Simulation summary

formula, symmetry, case, method, remark, result
tetragonal titanium trialuminide, I4/mmm, "solute Fe atoms, element-rich limits at μi = μi(pure element) or where a vacancy formation energy reaches zero, other compounds neglected", RPBE on r2SCAN geometries, the same calculation in r2SCAN missed its lab check; this route is in doubt, "equilibrium activation energy of diffusion by Al vacancies, from its most stable site (Ti-rich) 2.48 eV; equilibrium activation energy of diffusion by Al vacancies, from its most stable site (Al-rich) 4.42 eV"
cubic scandium trialuminide, Pm3̄m, "solute Au atoms, element-rich limits at μi = μi(pure element) or where a vacancy formation energy reaches zero, other compounds neglected", RPBE on r2SCAN geometries, the same calculation in r2SCAN missed its lab check, "equilibrium activation energy of diffusion by Al vacancies, from its most stable site (Al-rich) 2.35 eV; equilibrium activation energy of diffusion by Al vacancies, from its most stable site (Sc-rich) 1.77 eV"